Calculated properties

Q: What does r2SCAN meta-GGA give for Ba1 Co1 Ge2 O6 [C2/c, #15]?
A: The magnetization M is 0.0 Bohr magnetons per atom.

Q: What does DFT-LDA give for a nanosheet of Fe1 P1 Te3 (in-plane uniaxial ε = +4%, ⊥ shortest lattice translation) (remark: doubtful)?
A: The vacuum work function is 5.0 eV.